{"compound": "decomposition of SiCl2I2* into SiClI2* and Cl* over Si/Ti-terminated TiSi2(131) in the C54 phase (lattice constants ordered a < b < c)", "method": "RPBE//rev-vdW-DF2", "remark": "it probably has a faster way to split", "transition-state energy relative to the gas-phase reactant [eV]": -0.99}
{"compound": "SiHF3* → SiHF2* + F* on Mo(111)", "method": "RPBE//rev-vdW-DF2", "remark": "it probably has a faster way to split; the saddle is mainly another motion than the bond's breaking", "transition-state energy relative to the gas-phase reactant [eV]": 0.43}
{"compound": "the reaction Ir(MeCp)(cod)* → Ir(cod)* + (MeCp)* on Ir(111) precovered with 0.6 (MeCp) per nm²", "system": "1.61 nm² cell, cod: 1,5-cyclooctadiene", "method": "r2SCAN+rVV10//rev-vdW-DF2", "remark": "the same calculation in rev-vdW-DF2 missed its lab check on clean surfaces' barriers; any barrier to entering the layer is left out; the saddle is mainly another motion than the bond's breaking", "transition-state energy relative to the gas-phase reactant [eV]": -0.40}
{"compound": "reaction HCOOH* → CHOH* + O* on Rh(211) precovered with 1.7 hfac per nm²", "system": "1.78 nm² cell, hfac: hexafluoroacetylacetonate", "method": "rev-vdW-DF2", "remark": "this method missed its lab check on clean surfaces' barriers; the search may have missed a lower arrangement of the layer; any barrier to entering the layer is left out", "transition-state energy relative to the gas-phase reactant [eV]": -0.02}
{"compound": "reaction Ru(PhEt)(chd)* → Ru(chd)* + PhEt* on Ru(0001) precovered with 5.0 H per nm²", "system": "1.59 nm² cell, PhEt: ethylbenzene, chd: 1,3-cyclohexadiene", "method": "rev-vdW-DF2", "remark": "this method missed its lab check on clean surfaces' barriers; the search may have missed a lower arrangement of the layer; the path may rise further; any barrier to entering the layer is left out; only an estimate, as no saddle converged", "transition-state energy relative to the gas-phase reactant [eV]": -0.89}
{"compound": "the reaction CuCl* → Cu* + Cl* on Al-terminated θ-CuAl2(001) precovered with 15.7 Al per nm²", "system": "1.46 nm² cell", "method": "optB88-vdW//rev-vdW-DF2", "remark": "the same calculation in rev-vdW-DF2 missed its lab check on clean surfaces' barriers; the surface itself rearranges", "transition-state energy relative to the gas-phase reactant [eV]": -3.47}
{"compound": "reaction Al(CH3)2(Cp)* → Al(CH3)2* + (Cp)* on Al-terminated Al3Ti(110)", "method": "rev-vdW-DF2", "remark": "this method missed its lab check; a reactant or product has no intact minimum", "transition-state energy relative to the gas-phase reactant [eV]": -0.55}
{"compound": "SiF2I2* -> SiF2I* + I* on IrSi(011) with Si termination, in the b < a < c setting", "method": "RPBE//rev-vdW-DF2", "transition-state energy relative to the gas-phase reactant [eV]": 0.58}
{"compound": "SiF2I2* → SiFI2* + F* on the Si-terminated tetragonal MoSi2(112) surface", "method": "RPBE//rev-vdW-DF2", "transition-state energy relative to the gas-phase reactant [eV]": 1.39}